First-principles data

Q: What does PBE+D3(BJ) give for a two-dimensional structure of trigonal HfSSe [P3m1, no. 156] (4 layers)?
A: The nearest-neighbor distance averaged over all atoms is 2.580 Å, the thickness between the outermost atoms is 20.84 Å and the average interlayer distance d is 5.933 Å.